{"compound": "hydrogenated amorphous carbon (a-C:H, 36 at.% H, C96H54 cell)", "system": "one Ar atom, lowest-energy interstitial site of one cell, centre 2.4 Å from the nearest pristine host atom, shortest contact with the host Ar···H 2.55 Å, static configuration", "method": "r2SCAN+rVV10", "remark": "the glass is a bond-switching model", "net atomic charge on Ar (Bader) [e]": -0.02, "maximum host-atom displacement [Å]": 0.20, "strain energy E_strain of the host glass [eV]": 0.04}
{"compound": "vitreous ZrO2", "system": "one Ar atom, lowest-energy interstitial site of one cell, centre 2.13 Å from the nearest pristine host atom, shortest contact with the host Ar···O 2.62 Å, static configuration", "method": "r2SCAN+rVV10", "remark": "a learned potential made the glass", "net atomic charge on Ar (Bader) [e]": -0.03, "maximum host-atom displacement [Å]": 0.51, "strain energy E_strain of the host glass [eV]": 0.48}